Simulation summary

When a nitrogen-on-oxygen substitution paired with a nitrogen-on-oxygen substitution (N_O–N_O) in cubic yttrium oxide [Ia-3] (defect charge +3, C1 point symmetry) is calculated with r2SCAN, the bond length N-N (at the defect) is 1.179 Å and the net spin moment is 1 μB.
We ran r²SCAN ΔSCF on a fluorine-on-oxygen substitution paired with a scandium-on-hafnium substitution (F_O–Sc_Hf) in HZO (HfZrO4) [Pc] (polar orthorhombic phase, Hf and Zr in alternate (001) planes, charge -2, on the O site with 2 Zr at 2.04 to 2.16 Å and 1 Hf at 2.13 Å, atom: Zr with 6 O at 2.10 to 2.24 Å and 1 F at 2.20 Å, 2.2 Å from the defect) (remark: such values missed their lab check, which had only other elements) and found that its core-level Zr 3d binding-energy shift (relative to the perfect crystal) is -1.94 eV, its initial-state part of the Zr 3d shift (relative to the perfect crystal) is -0.93 eV and its final-state (screening) part of the Zr 3d shift (relative to the perfect crystal) is -1.01 eV.
We ran LAK on r²SCAN geometries on an O atom (neighbours In at 2.04 Å (which has 5 O), In at 2.10 Å (5 O), In at 2.20 Å (5 O); 2.56 Å from the defect) at an O vacancy holding one H (charge +1; as H on metal; the missing O was bonded to 3 In and 1 Zn; nearest metals In at 2.3 Å, In at 2.4 Å, In at 2.4 Å, Zn at 2.7 Å and In at 2.9 Å) in amorphous indium zinc oxide with an atomic In:Zn ratio of 2:1 (remark: such values missed their lab check; a learned potential made the glass; the structure isn't a minimum in HSE06; includes a lasting rearrangement of the glass) and found that its quadrupole coupling C_Q of ¹⁷O is 3.63 MHz and its field-gradient asymmetry η is 0.31.
We ran rev-vdW-DF2 on an ordered monolayer of the sulfonic acid C18H38O3S (R-SO3H → RSO3* + H*, R = octadecyl, H* on a surface anion) on clean AlN(10-10) (packing density 3.24 molecules/nm², 1 per supercell) (remark: this kind of calculation missed its lab check) and found that its monolayer thickness (from the uncoated surface's top atom to the molecules', not counting H) is 17.2 Å.